α-cristobalite SiO2(101) with 4.9 single silanols per nm², band of the bend of OH bonded to Si (mixed with the Si-O stretch of OH bonded to Si; one mode per cell) at the reacting site after the step O-H* + Ir(MeCp)(chd) → O-Ir(chd)* + MeCpH (chd = 1,3-cyclohexadiene), 1.6 nm² cell by PBEsol (remark: not checked against measurements; the product may have lower forms; rough, from few k-points) => IR band intensity per simulation cell (sum over both field directions parallel to the surface) 5.0 km/mol